Calculated properties

With PET-MAD-S 1.6 (machine-learned potential), we obtain for a Li-for-Au substitution in Sr-Au-Zn compound Sr2AuZn5 (P2_1/m) (1 out of 4) a substitution energy of 1.49 eV.
Calculations on Lu substituting for Ca in CaPtF6 (R-3) (1 in 4) with r2SCAN (remark: doubtful) yield a substitution energy of -0.82 eV.
Calculations on a Ca-for-Mg substitution (site 2 of 2) in magnesium sulfide (MgS) (Pmmn) (1 out of 24) with HSE06 yield a substitution energy of -0.79 eV.
With PET-OMat-S (machine-learned potential), we obtain for a Mn-for-Al substitution in 211 MAX phase AlCNb2 (1 out of 8) a substitution energy of 1.43 eV.
With PET-OMat-S (machine-learned potential), we obtain for a Sb-for-B substitution in BMg3N3 (P4/mmm) (1 out of 8) a substitution energy of 5.81 eV.
Calculations on Au substituting for Ta (site 1 of 2) in TaSe3 (P21/m) (1 in 12) with rVV10 yield a substitution energy of 4.15 eV.
Calculations on a Bi-for-Nb substitution in M-fergusonite LuNbO4 (1 out of 4) with r2SCAN+D3(BJ)-ATM yield a substitution energy of 7.52 eV.
Calculations on a Bi-for-Se substitution (site 1 of 2) in Mo2Se2Te4V (P3m1) (1 out of 8) with r2SCAN (remark: doubtful: it includes the strain energy of another functional's geometry) yield a substitution energy of 1.70 eV.